Simulation summary

* Al7GeV7BO28 [P1]: hybrid DFT (HSE06) theoretical electronic band gap 2.53 eV
* PdCu5Sb3 [Pmmn]: DFT-LDA ΔE_f -0.07 eV atom⁻¹